DFT results

A Cl atom (bonded to 3 Co of the surface; one of 3 alike) of reacted PCl3 (split into P (on Co) and 3 × Cl (on Co)) on bare Co(0001) (coverage 1.19 per nm²) was studied in PBEsol ΔSCF on r2SCAN+rVV10 geometries (remark: its lab check passed, but had no case like this; other products may be lower), where its Cl 2p3/2 binding energy (referenced to the Fermi level, calibrated to one measured line) equals 198.64 eV.
Within r2SCAN ΔSCF on r2SCAN+rVV10 geometries, a Cl atom (bonded to Si) of intact adsorbed SiH2Cl2 on hydroxylated (-111) face of monoclinic-phase ZrO2 bearing 4.5 bridging OH groups per square nanometer (at a coverage of 0.75/nm²) (remark: its lab check passed, but had no case like this; at best metastable, as a reacted form is lower; a bond of the surface opens) is found to have an E_B(Cl 2p3/2) (adsorbate-free surface E_vac = 0, calibrated to one experimental line) of 202.92 eV.
Within RPBE ΔSCF on r2SCAN+rVV10 geometries, a Cl atom (in Cl2MoO; bonded to Mo) of reacted MoOCl4 (split into Cl2MoO (on Rh) and 2 × Cl (on Rh)) on pristine rhodium (111) substrate (at a coverage of 1.01/nm²) (remark: its lab check passed, but had no case like this; other products may be lower) is found to have a Cl 2p3/2 binding energy (referenced to the Fermi level, calibrated to one measured line) of 198.24 eV.
A Cl atom (bonded to Hf of the surface) of intact adsorbed SiH3Cl on monoclinic HfO2(-111) hydroxylated to 2.3 bridged and 2.3 terminal OH groups/nm² (at a coverage of 0.76/nm²) was studied in PBEsol ΔSCF on r2SCAN+rVV10 geometries (remark: its lab check passed, but had no case like this; partly dissociated, with a bond stretched by over 18%; at best metastable, as a reacted form is lower), where its E_B(Cl 2p3/2) (adsorbate-free surface E_vac = 0, calibrated to one experimental line) equals 203.43 eV.
A Cl atom (in Cl3Nb; bonded to Nb, and to Ni of the surface) of reacted NbCl5 (split into Cl3Nb (on Ni and Si), Cl (on Si) and Cl (on Ni and Si)) on clean NiSi(010) (Pnma setting, b the shortest axis) (at a coverage of 0.89/nm²) was studied in PBEsol ΔSCF on r2SCAN+rVV10 geometries (remark: its lab check passed, but had no case like this; the thin slab distorts; the surface is metastable, as it has a lower form; other products may be lower), where its Cl 2p3/2 binding energy (referenced to the Fermi level, calibrated to one measured line) equals 198.35 eV.
A Cl atom (bonded to Zr; one of 4 alike) of intact adsorbed ZrCl4 on a-Si3N4 with 4.3 F/nm² and 4.3 NH/nm² (at a coverage of 0.86/nm²) was studied in PBEsol ΔSCF on r2SCAN+rVV10 geometries (remark: its lab check passed, but had no case like this; one small patch, and a learned potential made the glass; the surface is metastable, as it has a lower form), where its E_B(Cl 2p3/2) (adsorbate-free surface E_vac = 0, calibrated to one experimental line) equals 203.87 eV.
A Cl atom (bonded to Si of the surface) of the adsorbed product of the step SiCl3* → SiCl2* + Cl* (earlier: Si2Cl6 dissociates at its bond to SiCl3; SiCl3 = trichlorosilyl) on clean (100) surface of silicon with p(2×2) ordering of buckled dimers (at a coverage of 0.85/nm²) was studied in HSE06 ΔSCF on r2SCAN+rVV10 geometries (remark: its lab check passed, but had no case like this; the product may have lower forms), where its E_B(Cl 2p3/2) (adsorbate-free surface E_vac = 0, calibrated to one experimental line) equals 203.93 eV.
Within PBEsol ΔSCF on r2SCAN+rVV10 geometries, a Cl atom (bonded to P; one of 3 alike) of intact adsorbed POCl3 on bare Cu(111) (coverage 1.14 per nm²) (remark: its lab check passed, but had no case like this; at best metastable, as a reacted form is lower) is found to have a Cl 2p3/2 binding energy (referenced to the Fermi level, calibrated to one measured line) of 200.34 eV.
Within HSE06 ΔSCF on r2SCAN+rVV10 geometries, a Cl atom (bonded to Si, and to Si of the surface) of intact adsorbed Si2Cl6 on clean, dimerized Si0.5Ge0.5(100) with p(2x2) dimer buckling (at a coverage of 0.82/nm²) (remark: its lab check passed, but had no case like this; one random arrangement of the alloy; at best metastable, as a reacted form is lower) is found to have an E_B(Cl 2p3/2) (adsorbate-free surface E_vac = 0, calibrated to one experimental line) of 204.64 eV.
Within HSE06 ΔSCF on r2SCAN+rVV10 geometries, a Cl atom (in Cl4Ta; bonded to Ta; one of 4 alike) of the adsorbed product of the step O-H* + TaCl5 → O-TaCl4* + HCl on hydroxyl-terminated hexagonal La2O3(0001) with a surface OH density of 10.0 nm⁻² (at a coverage of 0.83/nm²) (remark: its lab check passed, but had no case like this; one of several forms of this termination; the surface is metastable, as it has a lower form; the product may have lower forms; a little less sure, as it converged slowly) is found to have an E_B(Cl 2p3/2) (adsorbate-free surface E_vac = 0, calibrated to one experimental line) of 203.77 eV.
A Cl atom (in CH3AlCl; bonded to Al, and to Ga of the surface) of reacted AlMe2Cl (split into CH3AlCl (on Ga and O) and CH3 (on Ga)) on clean β-Ga2O3(010) slab (at a coverage of 0.73/nm²) was studied in PBEsol ΔSCF on r2SCAN+rVV10 geometries (remark: its lab check passed, but had no case like this; the surface is metastable, as it has a lower form; other products may be lower), where its E_B(Cl 2p3/2) (adsorbate-free surface E_vac = 0, calibrated to one experimental line) equals 205.82 eV.
Within HSE06 ΔSCF on r2SCAN+rVV10 geometries, a Cl atom (in Cl2Ge; bonded to Ge, and to Ge of the surface; one of 2 alike) of reacted GeCl4 (split into Cl2Ge (on Ge) and 2 × Cl (on Ge)) on bare Ge(100), with buckled dimers (p(2×2)) (coverage 0.78 per nm²) (remark: its lab check passed, but had no case like this; other products may be lower) is found to have an E_B(Cl 2p3/2) (adsorbate-free surface E_vac = 0, calibrated to one experimental line) of 203.72 eV.